DFT results

Within PBEsol, Cu_4 cluster on Si(100)-(2×1) with H on both dimer atoms, one apiece (unreacted with the surface) (remark: the same calculation in r2SCAN+rVV10 missed its lab check; an atom lies within the surface; rests on an intact structure that is metastable against reacting with the surface; the flat form isn't level) is found to have an energy of the non-flat (heaped or upright) geometry referenced to the flat-lying geometry of 0.08 eV. Within r2SCAN+rVV10 on rev-vdW-DF2 geometries, an ordered monolayer of the sulfonic acid C12H26O3S (R-SO3H → RSO3* + ½ H2, R = dodecyl) on unmodified aluminum (111) (remark: not checked against measurements; a thicker slab binds a little more weakly; a small difference, which magnifies errors) is found to have a differential reaction energy per molecule from 3.63 to 4.15 molecules/nm² (negative = favorable) of -3.0 eV and a differential reaction energy per molecule from 4.15 to 4.84 molecules/nm² (negative = favorable) of -2.5 eV. the aqueous cleavage of the Si-H bond of Si(SiH3)F2-H (a cluster model of silicon) by HF with H3O⁺ (3 further explicit waters, etchant at 1 mol/L, its parts already together, associative path) was studied in r2SCAN-D4/SMD//B3LYP-D4 (remark: this method missed its lab check; the change with temperature is unreliable), where its decadic logarithm of the Eyring–Polanyi rate per bond in s⁻¹ at 80 °C with the pre-formed etchant complex at 1 mol dm⁻³ equals 4.1. Within ωB97X-D3(BJ), the protonolysis reaction MoF5 + (CH3)2NNH2 → Mo(CH3N(CH3)NH)F4 + HF in the gas phase is found to have an entropy of activation at 298 K and 1 bar (doublet pathway, from separated reactants) of -205.8 J/(mol K) and a vibrational zero-point component of Δ‡H on the doublet PES referenced to the separated reactants of -0.8 kJ/mol. Within PBE0-D3(BJ)//ωB97X-D3(BJ), the gas-phase reaction Hf(MeCp)2(CH3)2 + Si(OH)(NH2)3 → Hf(OSi(NH2)3)(MeCp)2(CH3) + CH4 (second reactant: a molecular model of a silanol on nitride; surface modeled: silicon nitride) (remark: not checked against measurements) is found to have an enthalpy change from reactants to products at 298 K of -195.0 kJ/mol. Hf0.5Zr0.5O2:(Mg,Nb) in the polar Pca2₁ phase, on 6.25% and 12.5% of cation sites respectively (zero pressure, one Hf13Zr13Nb4Mg2O64 SQS) was studied in LDA (remark: not checked against measurements), where its mean optical dielectric constant equals 5.48. A C atom (bonded to 3 H and C; one of 12 alike) of intact adsorbed Hf(OtBu)4 on Cu(111) (clean surface) (surface coverage 0.67 nm⁻²) was studied in RPBE ΔSCF on r2SCAN+rVV10 geometries (remark: not checked against measurements; a charge-transfer final state, so the main line may lie higher), where its core-level C 1s binding-energy shift (relative to C bonded to 3 H and C in gaseous Hf(OtBu)4, after adding the adsorbate-free surface's work function) equals -0.59 eV. Within harmonic transition-state theory on RPBE//rev-vdW-DF2, the reaction HCOOH* → HCOO* + H* on Ru(0001) precovered with 2.9 PF3 per nm² (1.02 nm² cell) (remark: any barrier to entering the layer is left out) is found to have a log10 of the probability of reaction per impinging gas molecule at 300 °C, provided the layer does not block it of -4.6. Within HSE06 ΔSCF on r2SCAN+rVV10 geometries, an O atom (in C3H8AlO2; bonded to H and Al) of the adsorbed product of the step O-AlMe(OiPr)* + H2O → O-Al(OH)(OiPr)* + CH4 (earlier: AlMe2(OiPr) monomer binds at O-H and loses Me as CH4) on monoclinic HfO2(-111) hydroxylated to 2.3 bridged and 2.3 terminal OH groups/nm² (surface coverage 0.76 nm⁻²) (remark: not checked against measurements; the product may have lower forms) is found to have a XPS chemical shift of O 1s vs. O bonded to 2 H in H2O(g) of -2.97 eV. Within PW6B95-D3(BJ)//ωB97X-D3(BJ), the gas-phase protolysis Ni(CH2CHCH2)Cp + CH3C(O)OH → Ni(CH3C(O)O)Cp + CH3CHCH2 (remark: the same calculation in ωB97M-V missed its lab check on activation energies; spin-contaminated; part of the path wasn't followed, so the barrier may be higher) is found to have an activation enthalpy at 298 K relative to the separated reactants on the singlet surface of 69.5 kJ/mol. Within r²SCAN, an H atom (neighbours Ga at 1.76 Å (which has 5 O), In at 2.02 Å (5 O); nearest O at 2.46 and 2.56 Å) at an O vacancy with one H 3.6 Å away (charge -1; as H on metal; the missing O was bonded to 2 In and 1 Ga; the metals nearest to the vacant site are Zn at 1.5 Å, In at 1.9 Å, Zn at 2.1 Å, Zn at 2.6 Å and Ga at 3.0 Å) in melt-quenched amorphous InGaZnO4 (quench rate 270 K/ps) (remark: such values missed their lab check, which had only other elements; a learned potential made the glass; metals trap two of the electrons, and in HSE06 such forms are almost never as stable as charge +1; includes a lasting rearrangement of the glass) is found to have a ²H quadrupole coupling C_Q (eQV_zz/h) of 0.060 MHz and an EFG asymmetry parameter η of 0.03. Within r2SCAN+rVV10, the reaction O-H* + BCl3 → O-BCl2* + HCl (first ligand exchange) on hydroxylated ZnO(0001) (wurtzite) with 5.6 μ-OH per nm² (A_cell = 1.08 nm²) (remark: other bonds change too; the polar slab has an unscreened field) is found to have a ΔZPE (separated reactants → separated products) of -0.09 eV. Within r2SCAN+rVV10, the band of the O-H stretch of OH bonded to Si (one mode per cell) at the reacting site before the step O-Ru(C5H5)(CO)2* + H2O → O-Ru(OH)(CO)2* + CpH (earlier: RuCpEt(CO)2 binds at O-H and loses Et as C2H6) on α-cristobalite SiO2(101) with a single-silanol density of 4.9 nm⁻² (1.6 nm² per periodic cell) (remark: such values missed their lab check in r2SCAN+rVV10) is found to have an ω_harm of 3790 cm⁻¹, a fundamental frequency in the Morse oscillator model of 3600 cm⁻¹ and a harmonic frequency of the deuterated isotopologue (D replacing H) of 2760 cm⁻¹. Within rev-vdW-DF2, CO* → C* + O* on C-precovered Rh(211) (5.6 C atoms/nm²) (slab cell with a surface area of 1.07 nm²) (remark: this method missed its lab check on clean surfaces' barriers; the layer has a lower arrangement that the search missed; the layer rearranges into a lower form than its reference) is found to have a transition-state energy relative to the gas-phase reactant of 0.51 eV and an E_TS(covered) − E_TS(clean), both relative to the gas phase of 0.98 eV. the hydrolysis of the Si–C bond of Si(OH)3-CH3 (a low-k organosilicate cluster model) in aqueous solution (6 extra explicit water molecules, water only, dissociative route) was studied in ωB97M-V/C-PCM//B3LYP-D4 (remark: this method missed its lab check; the change with temperature is unreliable), where its base-10 logarithm of the per-bond Eyring rate (s⁻¹) in neat water at 80 °C equals -18.4 and its base-10 logarithm of the per-bond Eyring rate (s⁻¹) in neat water at 160 °C equals -14.4. Within HSE06, a W-on-Ga substitution (W_Ga) in β-gallium(III) oxide (charge 0, spin 3/2, on the Ga site with 6 O at a mean 2.00 Å, about Cs symmetry, nucleus: Ga with 4 O at 1.83 to 1.87 Å, 3.33 Å from the atom with the most spin) is found to have a C_Q(⁶⁹Ga) of 18.8 MHz, an EFG asymmetry parameter η of 0.44, a net spin within the atom's Voronoi cell of 0.006 electrons, a local s-channel spin population (PAW-sphere projection) of 0.003 electrons, an integrated p spin density inside the atomic PAW sphere of 0.002 electrons and a N_d↑ − N_d↓ in the atom's PAW sphere of 0.001 electrons. Within r²SCAN, B on Si's site with added H near the interface of nitrided SiO2 on the polar faces of 4H-SiC (d = 3.7 Å into 4H-SiC, interface 1, 4H-SiC (0001) (Si face)/nitrided SiO2) (remark: one site in one model; shallow levels aren't counted) is found to have a lowest-energy charge state throughout the 4H-SiC gap of 0.00 e. The recoil ejection of MgF from the surface of MgO(100), initially bare, with O swapped for 2 F at 8.5 nm⁻² (kick along the outward normal to the group MgF as a whole with ligands that it shared with its neighbours, which has 3 Mg-F, 1 Mg-O and 1 F-Mg bonds to the surface and whose Mg is outermost, 1.41 nm² cell at 0 K) was studied in r²SCAN, where its average net atomic charge (Bader) per F atom bonded to it before the recoil is applied equals -0.87 e, its average net atomic charge (Bader) per Mg atom bonded to it before the recoil is applied equals 1.71 e and its average net atomic charge (Bader) per O atom bonded to it before the recoil is applied equals -1.65 e. Within r²SCAN, a Sc-on-Si substitution next to a F-on-C substitution (Sc_Si–F_C) in 4H-silicon carbide (ground-state structure at each charge state q) (remark: not checked against measurements) is found to have a relaxation volume ΔV_rel of the +2 charge state, Fermi energy at the valence band edge of 11.1 Å³, a defect relaxation volume in charge state +2 at E_F = E_CBM of 11.9 Å³, a strain derivative of the defect formation energy, dE_f/dε, for biaxial tension in the (001) plane, q = +2, E_F at the VBM of -390 meV/%, a strain derivative of the defect formation energy for uniaxial stress along [100] (tensile strain positive), charge state +2, E_F at the VBM, minimum over defect orientations of -164 meV/% and a max ∂E_form/∂ε for [100] uniaxial stress, tension positive, maximum taken over orientations, charge state q = +2, ε_F = VBM of -152 meV/%. An In atom (bonded to 6 O; 2.53 Å from the defect) at an O vacancy (charge +2; the missing O was bonded to 2 In and 1 Ga; nearest metals Ga at 2.3 Å, In at 2.5 Å, In at 2.5 Å, Ga at 2.6 Å and In at 2.9 Å) in amorphous indium-gallium oxide (3:1 In:Ga) was studied in r²SCAN (remark: not checked against measurements; a learned potential made the glass; without the cell's charged background, about 0.2 eV higher per unit of positive charge; with the core hole its sign may differ), where its initial-state contribution to the In 1s binding energy shift from the average over In atoms in the defect-free film equals 0.18 eV and its In 1s BE shift (initial state only, same atom, defective minus pristine) equals 0.08 eV. Within HSE06, interstitial hydrogen in amorphous indium niobium oxide (In:Nb = 5:1) (E_F = E_CBM, μ = ½E(H2)) (remark: a learned potential made the glass; not checked against measurements; single trapped electrons weren't searched, and may be lower in hybrids) is found to have a standard deviation of the defect formation energy across sites (q = +1) of 0.23 eV and a std. dev. of ΔE_f among defect sites (charge state -1, only hydride sites kept at -1) of 0.25 eV. An In atom (bonded to 6 O at 2.06 to 2.26 Å) in amorphous indium-gallium oxide (2:1 In:Ga) (no defects, quench #3) was studied in HSE06 on r2SCAN geometries (remark: such values missed their lab check, which had only other elements; a learned potential made the glass), where its QCC C_Q for In-115 equals -198 MHz. the reaction AlI3* → AlI2* + I* on Al-terminated θ-CuAl2(001) precovered with 8.2 Cl per nm² (1.46 nm² cell) was studied in r2SCAN+rVV10//rev-vdW-DF2 (remark: the same calculation in rev-vdW-DF2 missed its lab check on clean surfaces' barriers; the surface itself rearranges; the layer rearranges into a higher form than its reference, and a lower one may exist; it binds differently on the clean surface; the clean surface's value is doubtful), where its E_TS(covered) − E_TS(clean), both relative to the gas phase equals 2.03 eV. Within HSE06, interstitial oxygen in amorphous indium gallium oxide (In:Ga = 1:5) (site where the defect resides as a peroxide in charge state 0, first O coordinated by Ga (1.87, 2.12 Å), second O by Ga (1.89 Å)) (remark: a learned potential made the glass; not checked against measurements, and a related check on crystals missed; a single hole may be bound too weakly; one site in one model; includes a lasting rearrangement of the glass) is found to have a correlation energy U including structural relaxation of -0.51 eV. A Zn atom (bonded to 5 O; to 4 O without the defect; 2.49 Å from the defect) at interstitial H (charge -1; as a hydroxyl; nearest metals Zn at 2.3 Å, Zn at 2.5 Å, Zn at 2.5 Å, Zn at 2.6 Å and Ga at 2.9 Å) in a-In–Ga–Zn–O with cation ratio In:Ga:Zn = 1:1:4 was studied in r²SCAN (remark: not checked against measurements; a learned potential made the glass; it may ionize in a larger cell; metals trap two of the electrons, and in HSE06 such forms are almost never as stable as charge +1; includes a lasting rearrangement of the glass; without the cell's charged background, about 0.2 eV higher per unit of positive charge; with the core hole its sign may differ), where its initial-state contribution to the Zn 1s binding energy shift from the average over Zn atoms in the defect-free film equals -0.06 eV and its Zn 1s BE shift (initial state only, same atom, defective minus pristine) equals 0.05 eV. A S-on-N substitution next to a Mg-on-Al substitution (S_N–Mg_Al) in aluminum nitride (charge +1, spin 1/2, about Cs symmetry, nucleus: Al with 4 N at 1.87 to 1.90 Å, 4.63 Å from the atom with the most spin, mean of 2 alike) was studied in PBEsol on HSE06 geometries, where its ²⁷Al C_Q equals -2.19 MHz and its net spin within the atom's Voronoi cell equals 0.003 electrons. Within r²SCAN, a free-standing [110] NW (diameter 1.05 nm) of hafnium mononitride (Fm-3m) (wire stoichiometry Hf12N12, 24 atoms in the 1D unit cell) (remark: magnetic here, unlike the bulk, perhaps spuriously) is found to have a N(E_F) of 0.178 states/(eV atom). Within TASK on r2SCAN geometries, InSb (F-43m) with O on 3.12% of the Sb sites (4.5×10²⁰ cm⁻³) (periodic array of neutral dopants, at the undoped r2SCAN+rVV10 lattice, no spin-orbit coupling) (remark: not checked against measurements; its carriers are neither clearly free nor bound; the conduction band edge is ill-defined) is found to have an energy shift on doping of the lowest component of the split conduction band minimum of -0.857 eV, a lowest-sublevel spectral weight of the split conduction band minimum (CBM) of 48 %, an E(2nd-lowest split CBM level, doped) − E_CBM(undoped) of 0.481 eV, a Bloch spectral weight of the next-to-lowest level of the split CB edge of 40 %, a doping-induced conduction band edge shift ΔE_c for the third split level from the bottom of 1.503 eV and a spectral weight of the third-lowest split conduction-band-edge level of 8 %. Within rev-vdW-DF2, the band of the scissor of NH2 bonded to Hf (mixed with the scissor of NH2 bonded to Hf and Si; scissor of NH2 bonded to Si; 2 modes per cell) at the reacting site before the step N-HfCl(NH2)2* + NH3 → N-Hf(NH2)3* + HCl (earlier: HfCl4 binds at N-H and loses Cl as HCl, then NH3 replaces the grafted group's Cl with NH2, releasing HCl (twice)) on β-Si3N4(0001) surface terminated with 6.0 NH2 and 6.0 NH per nm² (1.5 nm² per periodic cell) (remark: such values missed their lab check in r2SCAN+rVV10) is found to have an intensity-weighted ⟨ν̃_harm⟩ of 1501 cm⁻¹. Within ωB97X-D3(BJ), the TS for the homogeneous vapor-phase exchange of ligands that converts RhHCl2 and SiH4 into RhH2Cl and SiH3Cl (along the triplet reaction path) is found to have a length of the Rh-Cl bond being cleaved of 2.42 Å, a Mayer bond order of the scissile rhodium–chlorine bond of 0.56, a length of the Si-H bond being cleaved of 1.70 Å, a Mayer bond order of the scissile silicon–hydrogen bond of 0.49, a forming Rh–H bond length of 1.77 Å and a Mayer bond index for the forming Rh-H bond of 0.43. Within optB88-vdW//rev-vdW-DF2, the elementary step SiH3N(C(CH3)(NCH(CH3)2))(CH(CH3)2)(ads) → iPr-amd(ads) + SiH3(ads) on NiSi(010) with Ni/Si termination, indexed with axes b < a < c (iPr-amd: N,N'-diisopropylacetamidinate) (remark: the same calculation in rev-vdW-DF2 missed its lab check; the surface itself rearranges; the barrier may be too low, as DFT didn't follow the whole path) is found to have a transition-state energy relative to the gas-phase reactant of -1.23 eV. Within harmonic transition-state theory on r2SCAN+rVV10//rev-vdW-DF2, the splitting of surface-bound SiHCl3 into adsorbed SiHCl2 and one chlorine adatom on the silicon-terminated (111) face of CoSi2 precovered with 5.4 cobalt atoms per square nanometer (slab cell with a surface area of 1.12 nm²) (remark: the same calculation in rev-vdW-DF2 missed its lab check on clean surfaces' barriers; may include the slab's own magnetism; it may split as it lands; the program warned about an electronic state; DFT didn't follow the whole path) is found to have a log10 of the rate constant of the forward reaction in s⁻¹ at 200 °C of 9.2, a log10 of the rate constant of the forward reaction in s⁻¹ at 300 °C of 9.8 and a log10 of the rate constant of the forward reaction in s⁻¹ at 400 °C of 10.2.